the gas-phase dissociative electron attachment e⁻ + SnCl2Br2 → SnClBr2 + Cl⁻
functional: PBE0-D3(BJ)//ωB97X-D3(BJ)
remark: not checked against measurements
thermodynamic threshold energy at 0 K: -0.10 eV

bixbyite In₂O₃ in #206, N interstitial, charge state 0, C1 symmetry
functional: r2SCAN meta-GGA
d(N–O) at the defect: 1.353 angstrom
total magnetic moment (spin contribution): 1 μB

C at the Σ3(112)[11̄0] symmetric tilt GB in fcc Rh, interstitial solute, 5.65×10¹⁴ atoms/cm²
functional: r2SCAN + Landauer transport
remark: this method missed its lab check on pure metals' clean boundaries; the solute changed the boundary's structure; the functionals differ widely on the added resistance; may not be converged
excess specific resistance relative to the clean boundary: 0.036 fΩ m²
area-specific resistance: 0.404 fΩ m²
average reflection probability R: 48.3 %
Landauer conductance per unit area: 1.196 ×10¹⁵ S/m²

w-CoO(0001) with a bridging OH density of 5.7 × 10¹⁴ cm⁻² (Co native oxide model), reaction [C2H3O2]* + Hf(NMe2)4 → NMe2* + [C2H3O2]Hf(NMe2)3* (Hf(NMe2)4 = tetrakis(dimethylamido)hafnium) at a full inhibitor layer of acetic acid (bound by AcOH + OH* → C2H3O2* + H2O; 5.7 per nm²), 1.40 nm² slab cell, gas phase at 10 Pa
functional: transition-state theory on rev-vdW-DF2//r2SCAN+rVV10
remark: not checked against measurements; an unconfirmed saddle; this method nearly closes the oxide's gap; with estimated vibrations
Arrhenius Ea of the reaction from the adsorbed state at 250 °C: 1.70 eV
log10 of the surface reaction rate constant relative to the adsorbed state, k in s⁻¹, T = 250 °C: -6.5
base-10 logarithm of the reverse rate coefficient in s⁻¹ at 250 °C: 3.0
base-10 logarithm of the per-site forward rate in s⁻¹ at 250 °C, assuming no reverse reaction: -18.8